DFT results

Formula & Space group & System & Functional & Result \\
\hline
Mn2STe & Pm & +1.5% uniaxial strain along [100], other dimensions held & DFT (PBE) & largest atomic spin magnetic moment 3.806 μB; E(ε) − E(0) 1.120 meV/atom; uniaxial normal stress (compression negative) 0.942 GPa \\
tetragonal ordered Sn0.25Si0.25Ge0.5 & No. 122 & (001)-plane biaxial strain: -3% & PET-MAD-S 1.6 (machine-learned potential) & lowest q = 0 optical phonon frequency ν_opt (minus sign if imaginary) 69.57 cm-1 \\